First-principles data

formula, case, functional, remark, result
adsorbate-free Ru (0001) facet, "surface Ru atom (bonded to 9 Ru, and to Si and Cl of the adsorbate; 0.2 Å above the adsorbate-free surface's top heavy atom; one of 3 alike) beside reacted Si2Cl6 (split into ClSi (on Ru), 3 × Cl (on Ru) and Cl2Si (on Ru)), adsorption density 0.99 nm⁻²", RPBE ΔSCF on r2SCAN+rVV10 geometries, "its lab check passed, but had no case like this; other products may be lower", "core-level Ru 3d5/2 binding energy (from the Fermi level, calibrated to one measured line) 279.73 eV; core-level Ru 3d5/2 binding-energy shift (relative to the substrate's own line) -0.26 eV"
bare (110) face of RuAl, "surface Ru atom (bonded to 6 Al and 4 Ru, and to 2 C of the adsorbate; 0.2 Å above the adsorbate-free surface's top heavy atom) beside reacted MgCp2 (split into C5H5Mg (on Al and Ru) and C5H5 (on Ru)), adsorption density 1.00 nm⁻²", PBEsol ΔSCF on r2SCAN+rVV10 geometries, "its lab check passed, but had no case like this; its calibration, in a metal, may not carry over; other products may be lower", "core-level Ru 3d5/2 binding energy (from the Fermi level, calibrated to one measured line) 278.98 eV"